Computed values

r²SCAN+rVV10 run on rhombohedral PtTe (platinum telluride) [R-3m] finished: number of electrons in occupied 5d states per Pt atom = 8.9, platinum 5d band centre (filled states only, Fermi level at zero) = -3.46 eV, number of electrons in occupied 5s states per Te atom = 1.9, tellurium 5s band centre (filled states only, Fermi level at zero) = -11.68 eV, number of electrons in occupied 5p states per Te atom = 4.0, tellurium 5p band centre (filled states only, Fermi level at zero) = -3.51 eV
r²SCAN+rVV10 run on monoclinic Na3USn2Se6 (sodium uranium tin selenide) [C2/m] finished: number of electrons in occupied 6d states per U atom = 2.6, number of electrons in occupied 5f states per U atom = 2.8, centre of gravity of the occupied U 5f states with respect to the top of the valence band = -1.17 eV, number of electrons in occupied 5s states per Sn atom = 1.9, centre of gravity of the occupied Sn 5s states with respect to the top of the valence band = -5.35 eV, number of electrons in occupied 5p states per Sn atom = 1.7
r2SCAN run on Cs3Sb2(NO3)3F6 [C2/c] finished: number of electrons in occupied 2p states per N atom = 1.8, centre of gravity of the occupied N 2p states with respect to the top of the valence band = -7.72 eV, number of electrons in occupied 2p states per O atom = 4.5, centre of gravity of the occupied O 2p states with respect to the top of the valence band = -3.09 eV, number of electrons in occupied 2p states per F atom = 5.6, centre of gravity of the occupied F 2p states with respect to the top of the valence band = -3.47 eV
r2SCAN run on Li2Sn3(P2O7)2 [P-1] finished: number of electrons in occupied 5s states per Sn atom = 1.8, centre of gravity of the occupied Sn 5s states with respect to the top of the valence band = -3.60 eV, number of electrons in occupied 5p states per Sn atom = 1.0, centre of gravity of the occupied Sn 5p states with respect to the top of the valence band = -4.36 eV, number of electrons in occupied 3p states per P atom = 1.1, centre of gravity of the occupied P 3p states with respect to the top of the valence band = -6.36 eV
r2SCAN run on monoclinic Li2V(AsO4)(CO3) [P2_1/m] finished: number of electrons in occupied 3d states per V atom = 3.1, centre of gravity of the occupied V 3d states with respect to the top of the valence band = -2.39 eV, number of electrons in occupied 2p states per C atom = 1.4, centre of gravity of the occupied C 2p states with respect to the top of the valence band = -7.95 eV, number of electrons in occupied 4s states per As atom = 0.5, centre of gravity of the occupied As 4s states with respect to the top of the valence band = -10.81 eV
r2SCAN run on La2TaIr3 [R-3m] finished: number of electrons in occupied 5d states per La atom = 2.3, lanthanum 5d band centre (filled states only, Fermi level at zero) = -2.81 eV, number of electrons in occupied 4f states per La atom = 0.2, lanthanum 4f band centre (filled states only, Fermi level at zero) = -2.04 eV, number of electrons in occupied 5d states per Ta atom = 3.9, tantalum 5d band centre (filled states only, Fermi level at zero) = -2.76 eV
r2SCAN run on SrMg22Ga6 [Fm-3m] finished: number of electrons in occupied 4s states per Ga atom = 1.7, gallium 4s band centre (filled states only, Fermi level at zero) = -6.53 eV, number of electrons in occupied 4p states per Ga atom = 4.0, gallium 4p band centre (filled states only, Fermi level at zero) = -2.35 eV
r²SCAN+rVV10 run on K2NaMgBr5 [Cmc21] finished: number of electrons in occupied 3p states per K atom = 6.0, centre of gravity of the occupied K 3p states with respect to the top of the valence band = -11.75 eV, number of electrons in occupied 4p states per Br atom = 5.7, centre of gravity of the occupied Br 4p states with respect to the top of the valence band = -1.15 eV
r²SCAN+rVV10 run on monoclinic RbKVSeS2 [C2/m] finished: number of electrons in occupied 4p states per Se atom = 4.9, centre of gravity of the occupied Se 4p states with respect to the top of the valence band = -2.22 eV, number of electrons in occupied 3p states per S atom = 4.8, centre of gravity of the occupied S 3p states with respect to the top of the valence band = -2.95 eV
r2SCAN run on hexagonal intermetallic ErCdGa [P-62m] finished: number of electrons in occupied 4p states per Ga atom = 3.0, gallium 4p band centre (filled states only, Fermi level at zero) = -2.43 eV
r²SCAN+rVV10 run on monoclinic Y4GeTe2S [P2/m] finished: number of electrons in occupied 5s states per Te atom = 1.6, tellurium 5s band centre (filled states only, Fermi level at zero) = -12.44 eV, number of electrons in occupied 5p states per Te atom = 4.6, tellurium 5p band centre (filled states only, Fermi level at zero) = -4.06 eV, number of electrons in occupied 3p states per S atom = 4.7, sulfur 3p band centre (filled states only, Fermi level at zero) = -5.30 eV
r2SCAN run on tetragonal Na5YMo4O16 (sodium yttrium molybdenum oxide) [I4_1/a] finished: number of electrons in occupied 4d states per Y atom = 1.1, centre of gravity of the occupied Y 4d states with respect to the top of the valence band = -2.76 eV, number of electrons in occupied 4d states per Mo atom = 3.4, centre of gravity of the occupied Mo 4d states with respect to the top of the valence band = -3.58 eV, number of electrons in occupied 2p states per O atom = 4.8, centre of gravity of the occupied O 2p states with respect to the top of the valence band = -1.84 eV
r2SCAN run on Mn5P4 [I4/m] finished: number of electrons in occupied 3d states per Mn atom = 5.7, manganese 3d band centre (filled states only, Fermi level at zero) = -3.27 eV, number of electrons in occupied 3p states per P atom = 3.9, phosphorus 3p band centre (filled states only, Fermi level at zero) = -4.07 eV
r2SCAN run on tetragonal Cu2Au2Sb (copper gold antimonide) [P4/mbm] finished: number of electrons in occupied 5p states per Sb atom = 3.5, antimony 5p band centre (filled states only, Fermi level at zero) = -4.15 eV
r²SCAN+rVV10 run on triclinic C24H26N4O14 [P-1] finished: number of electrons in occupied 2p states per C atom = 2.6, centre of gravity of the occupied C 2p states with respect to the top of the valence band = -4.51 eV, number of electrons in occupied 1s states per H atom = 0.6, centre of gravity of the occupied H 1s states with respect to the top of the valence band = -5.13 eV, number of electrons in occupied 2p states per O atom = 4.6, centre of gravity of the occupied O 2p states with respect to the top of the valence band = -3.29 eV
r²SCAN+rVV10 run on tetragonal Ba2Ag4Bi3Sb (barium silver bismuth antimonide) [P-4m2] finished: number of electrons in occupied 5p states per Ba atom = 6.0, barium 5p band centre (filled states only, Fermi level at zero) = -13.93 eV, number of electrons in occupied 4d states per Ag atom = 9.8, silver 4d band centre (filled states only, Fermi level at zero) = -4.85 eV, number of electrons in occupied 6s states per Bi atom = 1.8, bismuth 6s band centre (filled states only, Fermi level at zero) = -10.99 eV
r²SCAN+rVV10 run on monoclinic Sr10In2N3 (strontium indium nitride) [C2/m] finished: number of electrons in occupied 5s states per In atom = 1.6, indium 5s band centre (filled states only, Fermi level at zero) = -4.88 eV, number of electrons in occupied 5p states per In atom = 3.7, indium 5p band centre (filled states only, Fermi level at zero) = -0.71 eV, number of electrons in occupied 2p states per N atom = 4.8, nitrogen 2p band centre (filled states only, Fermi level at zero) = -2.01 eV
r²SCAN+U run on monoclinic K2BaPuBr8 (potassium barium plutonium bromide) [P2/m] finished: number of electrons in occupied 3p states per K atom = 6.0, centre of gravity of the occupied K 3p states with respect to the top of the valence band = -12.38 eV, number of electrons in occupied 5p states per Ba atom = 6.0, centre of gravity of the occupied Ba 5p states with respect to the top of the valence band = -11.79 eV, number of electrons in occupied 6d states per Pu atom = 2.2, number of electrons in occupied 5f states per Pu atom = 4.9
r²SCAN+rVV10 run on orthorhombic GeS2F12 [Pnnm] finished: number of electrons in occupied 4s states per Ge atom = 0.5, centre of gravity of the occupied Ge 4s states with respect to the top of the valence band = -6.48 eV, number of electrons in occupied 4p states per Ge atom = 0.7, centre of gravity of the occupied Ge 4p states with respect to the top of the valence band = -3.65 eV, number of electrons in occupied 3p states per S atom = 1.8, centre of gravity of the occupied S 3p states with respect to the top of the valence band = -6.28 eV
r2SCAN run on fluorite-type NbH2 [Fm-3m] finished: number of electrons in occupied 4d states per Nb atom = 4.4, niobium 4d band centre (filled states only, Fermi level at zero) = -3.38 eV, number of electrons in occupied 1s states per H atom = 1.0, hydrogen 1s band centre (filled states only, Fermi level at zero) = -7.15 eV
r2SCAN run on monoclinic CsNdP4O12 [P2_1] finished: number of electrons in occupied 2p states per O atom = 5.0, centre of gravity of the occupied O 2p states with respect to the top of the valence band = -2.67 eV
r2SCAN run on BaSr2BiO6 [P21/c] finished: number of electrons in occupied 2p states per O atom = 5.1, oxygen 2p band centre (filled states only, Fermi level at zero) = -1.30 eV
r2SCAN run on orthorhombic LuTa3O9 (lutetium tantalum oxide) [Pnma] finished: number of electrons in occupied 2p states per O atom = 4.9, centre of gravity of the occupied O 2p states with respect to the top of the valence band = -2.89 eV
r2SCAN run on PdAu6 [P4/mmm] finished: number of electrons in occupied 4d states per Pd atom = 9.5, palladium 4d band centre (filled states only, Fermi level at zero) = -2.14 eV, number of electrons in occupied 5d states per Au atom = 9.8, gold 5d band centre (filled states only, Fermi level at zero) = -3.99 eV